Simulation summary

With SevenNet-0 (machine-learned potential), we obtain for YScAg4 [#12] (+0.5% biaxial strain in the (010) plane) (remark: without LO-TO splitting) a maximum zone-center phonon frequency (no LO-TO splitting) of 207 cm-1. Calculations on NbCo3S4 [#215] with DFT (PBEsol) (remark: not the ground state; doubtful: the run may have ended in a false, metastable or unconverged electronic or spin state; without LO-TO splitting) yield a maximum zone-center phonon frequency (no LO-TO splitting) of 426 cm-1. Calculations on Hf2V3Pt [#166] (-0.75% uniaxial strain along [0001]) with DFT (PBEsol) (remark: without LO-TO splitting) yield a maximum zone-center phonon frequency (no LO-TO splitting) of 339 cm-1. With DFT (PBEsol), we obtain for Ag3TaS3Se [#160] (remark: without LO-TO splitting) a maximum zone-center phonon frequency (no LO-TO splitting) of 390 cm-1. With PET-MAD-S 1.6 (machine-learned potential), we obtain for ordered Cs0.5KRb0.5AuP [#6] (-2% biaxial strain in the (001) plane) (remark: without LO-TO splitting) a maximum zone-center phonon frequency (no LO-TO splitting) of 300 cm-1. Calculations on ordered Mg2.5Cd0.5Pt2Au [#139] (at 15 GPa) with MACE-MPA-0 (machine-learned potential) (remark: without LO-TO splitting) yield a maximum zone-center phonon frequency (no LO-TO splitting) of 354 cm-1. With r²SCAN+D3(BJ), we obtain for N2O [#62] (remark: without LO-TO splitting) a maximum zone-center phonon frequency (no LO-TO splitting) of 2336 cm-1. With r2SCAN meta-GGA, we obtain for LuNbGe4 [#38] (on the lattice of LuHfGe4) (remark: without LO-TO splitting) a maximum zone-center phonon frequency (no LO-TO splitting) of 226 cm-1. Calculations on AlSnO3 [#162] (on the lattice of AlGeO3) with r2SCAN meta-GGA (remark: without LO-TO splitting) yield a maximum zone-center phonon frequency (no LO-TO splitting) of 878 cm-1. With r²SCAN+rVV10, we obtain for GeSb2Se4 [#166] (remark: without LO-TO splitting) a maximum zone-center phonon frequency (no LO-TO splitting) of 210 cm-1. Calculations on ordered SnS0.25Se0.75 [#47] (on the lattice of Pb4SSe3) with DFT (PBEsol) (remark: without LO-TO splitting) yield a maximum zone-center phonon frequency (no LO-TO splitting) of 156 cm-1. With r2SCAN meta-GGA, we obtain for BeMg3Se4 [#121] (remark: without LO-TO splitting) a maximum zone-center phonon frequency (no LO-TO splitting) of 451 cm-1. Calculations on Al4As3Bi [#215] with PET-OMAD-S (machine-learned potential) (remark: without LO-TO splitting) yield a maximum zone-center phonon frequency (no LO-TO splitting) of 364 cm-1. Calculations on VTa2Mo [#123] with N12 (remark: without LO-TO splitting) yield a maximum zone-center phonon frequency (no LO-TO splitting) of 281 cm-1. With DFT (PBEsol), we obtain for Li2CdSnBr6 [#146] (remark: without LO-TO splitting) a maximum zone-center phonon frequency (no LO-TO splitting) of 241 cm-1. Calculations on FePd3Al4 [#123] with DFT (PBEsol) (remark: without LO-TO splitting) yield a maximum zone-center phonon frequency (no LO-TO splitting) of 391 cm-1. With r²SCAN+D3(BJ), we obtain for Sb2S2Se [#166] (remark: without LO-TO splitting) a maximum zone-center phonon frequency (no LO-TO splitting) of 284 cm-1. Calculations on SrP3 [#12] with HSE06 hybrid DFT (remark: without LO-TO splitting) yield a maximum zone-center phonon frequency (no LO-TO splitting) of 473 cm-1. With r2SCAN meta-GGA, we obtain for Na7SbO6 [#146] (remark: without LO-TO splitting) a maximum zone-center phonon frequency (no LO-TO splitting) of 597 cm-1. Calculations on CaLa2Ga3 [#123] (+1.2% uniaxial strain along [001]) with HSE06 hybrid DFT (remark: without LO-TO splitting) yield a maximum zone-center phonon frequency (no LO-TO splitting) of 175 cm-1. Calculations on Tl3FBr2 [#71] with r2SCAN meta-GGA (remark: without LO-TO splitting) yield a maximum zone-center phonon frequency (no LO-TO splitting) of 149 cm-1. With DFT (PBEsol), we obtain for ordered Mg0.5Cd0.5S0.5Se0.5 [#156] (at 6 GPa) (remark: without LO-TO splitting) a maximum zone-center phonon frequency (no LO-TO splitting) of 381 cm-1. Calculations on LaFeF6 [#225] (-0.8% biaxial strain in the (110) plane) with r2SCAN meta-GGA (remark: without LO-TO splitting) yield a maximum zone-center phonon frequency (no LO-TO splitting) of 616 cm-1. With PET-OMat-S (machine-learned potential), we obtain for La2AsTe [#166] (+1% biaxial strain in the (11-20) plane) (remark: without LO-TO splitting) a maximum zone-center phonon frequency (no LO-TO splitting) of 165 cm-1.